DFT (r2SCAN) gives triclinic CeFeGe2 in P-1, No. 2 a cell volume per atom of 19.5 A^3/atom. DFT (r2SCAN) predicts that the (010) surface of SrSnTe2 in Pm has a surface energy σ of 0.37 J/m^2.